Calculated properties

Formula  Space group  System  Method  Remark  Result
LaNi3B4O12  R32  -  HSEsol  -  maximum spin magnetic moment on a single atom 1.223 Bohr magnetons
NbWTe4  P-6m2  -2% biaxial strain in the (0001) plane  rev-vdW-DF2  -  near-Fermi-level density of states (DOS, window half-width ≈ 0.2 eV) 0.656 states/eV per atom; E_strained − E_unstrained 9.794 meV/atom; mean in-plane stress σ_∥ (positive = tensile) -2.823 GPa
In2Al4N3Sb3  P3m1  at 6 GPa  LAK  -  near-Fermi-level density of states (DOS, window half-width ≈ 0.4 eV) 0.239 states/eV per atom
Ge3SiO8  P2/m  -  optB86b-vdW  -  harmonic average of the effective mass of holes over crystal directions 1.299 m₀
WReS2Se2  P3m1  -  LDA  doubtful: it includes the strain energy of another functional's geometry  formation energy from the elements -0.55 eV atom⁻¹
Ti2Ru4PtAl3  R3m  -1.5% uniaxial strain along [0001]  LDA  -  near-Fermi-level density of states (DOS, window half-width ≈ 0.2 eV) 0.331 states/eV per atom; E_strained − E_unstrained 3.038 meV/atom; tension-positive uniaxial stress -5.005 GPa
W2MoC2Si  Amm2  -  PET-MAD-S 1.6 (machine-learned potential)  -  VRH shear modulus G 88.71 GPa; Hill-averaged Young's modulus 239.6 GPa
Sr2HfSnO6  I4/m  -  r2SCAN+rVV10  doubtful  harmonic average of the effective mass of holes over crystal directions 1.926 m₀